Computed values

Within r2SCAN meta-GGA, tetragonal Al4Pd5Sc in P4/mmm (remark: metallic, and in good metals electrons carry most of the heat) is found to have an electronic thermal conductivity κe at 300 K estimated using the Wiedemann-Franz law of 56 W/mK, a Pugh's ratio B/G of 3.43, a P-wave velocity VP of 5.35 km/s, a transverse elastic wave velocity vt of 2.45 km/s, a Debye sound velocity vD of 2.76 km/s, a Debye temperature TD of 334 K and a κL,min of 0.94 W/mK.
ZrS3 in P21/m was studied in r2SCAN+rVV10, where its electron band mass equals 0.83 m₀.
Within r2SCAN meta-GGA, SrLa2In9 in P4/mmm is found to have an absorption cross section per unit volume of a small sphere in water from 400 to 700 nm of 17 μm²/μm³ and an absorption cross section per unit volume of a small sphere in water from 700 to 1350 nm of 2.8 μm²/μm³.
Within r2SCAN meta-GGA, tetragonal Al4Pd8Y in I4/mmm (remark: metallic, and in good metals electrons carry most of the heat) is found to have a Pugh's ratio B/G of 2.79, a P-wave velocity VP of 5.09 km/s, a transverse elastic wave velocity vt of 2.51 km/s, a Debye sound velocity vD of 2.82 km/s, a Debye temperature TD of 335 K and a κL,min of 0.90 W/mK.